1. orthorhombic NiCaGe2 (No. 63): r²SCAN G 43 GPa, modulus of elasticity in tension 110 GPa
2. tetragonal Cu8Si (No. 139): r²SCAN G 53 GPa, modulus of elasticity in tension 145 GPa
3. rhombohedral Bi3YO6 (No. 146): r²SCAN E_form -1.91 eV atom⁻¹
4. monoclinic ScI2Cl (No. 12): HSE06 calculated E_gap 3.07 eV